{"compound": "hydroxylated (-111) surface of monoclinic HfO2 with 2.3 terminal OH/nm² and 2.3 bridging OH/nm²", "system": "band of the bend of OH bonded to two Hf (the higher in wavenumber of 2 such; one mode per cell) at the reacting site after the step O-H* + SiMe3Cl → O-SiMe3* + HCl, 1.3 nm² per periodic cell", "method": "rev-vdW-DF2", "remark": "not checked against measurements; the product may have lower forms", "surface-normal component of the infrared intensity per cell [km/mol]": 45}
{"compound": "Si(111) with each topmost Si atom capped by a single H", "system": "band of the twist of CH2 bonded to C and N (3 modes per cell) at the reacting site after the step Si-H* + Hf(NEtMe)4 → Si-Hf(NEtMe)3* + HNEtMe, 1.2 nm² per periodic cell", "method": "rev-vdW-DF2", "remark": "not checked against measurements; the product may have lower forms", "surface-normal component of the infrared intensity per cell [km/mol]": 1.6}
{"compound": "hydroxylated α-Al2O3(0001) (15.3 bridging OH/nm²)", "system": "band of the bend of OH bonded to two Al (mixed with the bend of OH bonded to two Al and Hf; the lower in wavenumber of 2 such; 3 modes per cell) at the reacting site after the step O-H* + HfI4 → O-HfI3* + HI, 1.4 nm² per periodic cell", "method": "PBEsol", "remark": "not checked against measurements; the product may have lower forms", "surface-normal component of the infrared intensity per cell [km/mol]": 35}
{"compound": "SiO2(101) (α-cristobalite, 4.9 single silanols/nm²)", "system": "band of the torsion of OH bonded to Si (one mode per cell) at the reacting site after the step O-H* + SiMe2(NMe2)2 → O-SiMe2(NMe2)* + HNMe2, 1.6 nm² per periodic cell", "method": "rev-vdW-DF2", "remark": "not checked against measurements; the product may have lower forms", "surface-normal component of the infrared intensity per cell [km/mol]": 4.4}
{"compound": "β-Si3N4(0001) with 6.0 NH2 and 6.0 NH per nm²", "system": "band of the skeletal bend at C bonded to three C and Hf (mixed with the skeletal bend at CH bonded to two C and Hf; the lower in wavenumber of 2 such; 4 modes per cell) at the reacting site after the step N-H* + Hf(MeCp)2Me(OMe) → N-Hf(MeCp)2(OMe)* + CH4, 1.5 nm² cell", "method": "r2SCAN+rVV10", "remark": "not checked against measurements; the product may have lower forms; less sure, as it couples to atoms that were held", "surface-normal component of the infrared intensity per cell [km/mol]": 3.3}
{"compound": "2×1-reconstructed (100) face of germanium with each row consisting of identically oriented OH–Ge–Ge–H dimers", "system": "band of the Ge-O stretch of OH bonded to Ge (one mode per cell) at the reacting site before the step O-H* + MoO2Cl2 → O-MoO2Cl* + HCl, 1.3 nm² per periodic cell", "method": "rev-vdW-DF2", "remark": "not checked against measurements", "surface-normal component of the infrared intensity per cell [km/mol]": 28}